DFT results

DD-PBE0 on HSE06 geometries predicts that the vacancy-Y pair (v(N)–Y(Al)) in aluminium nitride (charge +2, spin 1/2, about Cs symmetry, nucleus: Al with 4 N at 1.86 to 1.91 Å, 2.92 Å from the atom with the most spin, mean of 2 alike) has a quadrupole coupling eQVzz/h of ²⁷Al of -3.88 MHz and a net spin on the atom (in its Voronoi cell) of 0.003 electrons.
DD-PBE0 on HSE06 geometries predicts that Mg on Al's site in theta-Al2O3 [C2/m] (charge +1, spin 1, on the Al site with 6 O at a mean 1.93 Å, about Cs symmetry, nucleus: Al with 6 O at 1.87 to 1.97 Å, 1.97 Å from the atom with the most spin, mean of 2 alike) has a quadrupole coupling eQVzz/h of ²⁷Al of 4.99 MHz and a net spin on the atom (in its Voronoi cell) of -0.006 electrons.